DFT results

Within DFT-LDA, Ge2AsP (I41md, tetragonal) is found to have an enthalpy of formation of 0.02 eV/atom.
Within HSE06 hybrid DFT, ZnGa6La (P4/mmm, tetragonal) is found to have an enthalpy of formation of -0.36 eV/atom.
Within r2SCAN meta-GGA, MoVSi2 (Pmm2, orthorhombic) is found to have an enthalpy of formation of -0.25 eV/atom.
AlCo4Si3 (Im-3m, cubic) was studied in HSE06 hybrid DFT, where its enthalpy of formation equals -0.46 eV/atom.